First-principles data

cubic Laves phase Mo2Hf by G0W0@r2SCAN → G0W0/r2SCAN relative band narrowing at E_F 2 %, occupied band width W_occ (G0W0 starting from r²SCAN) 6.97 eV, quasiparticle renormalization factor Z at E_F from G₀W₀ on top of r²SCAN 0.722
LiLa3Ti4O12 (lithium lanthanum titanium oxide) (space group Cm) by G0W0@r2SCAN → G0W0/r2SCAN relative band narrowing at E_F 1 %, occupied band width W_occ (G0W0 starting from r²SCAN) 0.59 eV, quasiparticle renormalization factor Z at E_F from G₀W₀ on top of r²SCAN 0.526